At the PBEsol+D3(BJ) level, ordered AlP0.25As0.75 in Pmm2 shows a mean atomic volume of 22 Å³/atom. According to optB88-vdW, ordered Cr2Ga0.5Al0.5C in P-6m2 has an electronic DOS in a window of about ±0.2 eV centered on the Fermi energy of 0.804 states/eV per atom.